{"formula": "Mg3CdTe4", "sg": "P-43m", "case": "at 4 GPa", "xc": "PBEsol", "lowest zone-centre optic mode frequency (negative when imaginary) [cm-1]": 24.84, "isotropic average of the lattice thermal conductivity tensor at 300 K [W/m·K]": 1.551, "isotropic average of the lattice thermal conductivity tensor at 300 K in the absence of isotopic disorder [W/m·K]": 1.563}
{"formula": "lithium uranium oxide (Li3UO4)", "sg": "I4/mmm", "case": "[100] axis strained uniaxially by +1%", "xc": "HSE06", "net magnetization [Bohr magnetons per atom]": 0.1}
{"formula": "V-Mo compound V3Mo5", "sg": "Im-3m", "xc": "optB88-vdW", "near-Fermi-level density of states (DOS, window half-width ≈ 0.2 eV) [states/eV per atom]": 0.553}
{"formula": "ordered GaSe0.5S0.5", "sg": "P3m1", "case": "[1-100] axis strained uniaxially by +1%", "xc": "r2SCAN+D3(BJ)", "average lateral strain [%]": -0.248}
{"formula": "BaCa3Ag2", "sg": "P4mm", "xc": "optB86b-vdW", "near-Fermi-level density of states (DOS, window half-width ≈ 0.4 eV) [states/eV per atom]": 0.890}
{"formula": "ScMo5", "sg": "P4/mmm", "xc": "HISS+SOC", "average volume per atom [A^3/atom]": 16}
{"formula": "Cs3RbO4", "sg": "C2", "xc": "PBEsol", "electron band mass [m₀]": 1.34}
{"formula": "Cd6 N1 Si2", "sg": "Fm-3m", "xc": "LAK", "remark": "doubtful: it includes the strain energy of another functional's geometry", "formation energy from the elements [eV/atom]": 0.5}
{"formula": "rubidium palladium hydride (Rb2PdH6)", "sg": "Fm-3m", "case": "[110] axis strained uniaxially by -1.6%", "xc": "PET-OMat-S+D3(BJ) (machine-learned potential)", "average volume per atom [A^3/atom]": 16}
{"formula": "cadmium strontium tungsten oxide (Cd2SrWO6)", "sg": "C2/m", "xc": "PBEsol", "remark": "without LO-TO splitting", "highest Γ-point phonon frequency [cm-1]": 792}
{"formula": "MgYAu2Zn2", "sg": "P-3m1", "xc": "PBEsol", "C33 [GPa]": 111.9, "C44 [GPa]": 26.74, "free-carrier plasma energy averaged over all directions [eV]": 5.972, "basal-plane Drude plasma energy ħω_p [eV]": 6.029, "unscreened plasma frequency along c [eV]": 5.855, "product of resistivity and electron mean free path, averaged over directions [10⁻¹⁶ Ω m²]": 10.85}
{"formula": "Cl4 Rb1 S1 Ta1", "sg": "C2", "xc": "r2SCAN+D3(BJ)", "formation energy from the elements [eV/atom]": -1.8}
{"formula": "scandium hafnium tin nitride (ScHfSnN)", "sg": "P-3m1", "xc": "rev-vdW-DF2", "average volume per atom [A^3/atom]": 17}
{"formula": "Be1 Mg1 P4 Si2", "sg": "I-4", "xc": "r2SCAN", "unit-cell edge length a [Å]": 5.368, "c [Å]": 10.42, "mass per unit volume [g/cm³]": 2.360, "mean distance to the closest neighbouring atom [Å]": 2.269}
{"formula": "ordered CdSi0.5Ge0.5P0.5As1.5", "sg": "P1", "case": "lattice fixed to that of Zn2SiGePAs3", "xc": "r2SCAN", "mean distance to the closest neighbouring atom [Å]": 2.304, "average distance from the Cd site to its 4 nearest neighbors [Å]": 2.515}
{"formula": "lutetium aluminum oxide (LuAlO3)", "sg": "Pmc21", "xc": "PET-OMat-S (machine-learned potential)", "isotropic average of the lattice thermal conductivity tensor at 300 K [W/m·K]": 5.370, "isotropic average of the lattice thermal conductivity tensor at 300 K in the absence of isotopic disorder [W/m·K]": 5.372, "measured": "LuAlO3 (perovskite, Pnma): thermal conductivity = 11 W/(m K) (298 K, undoped, average of literature values)"}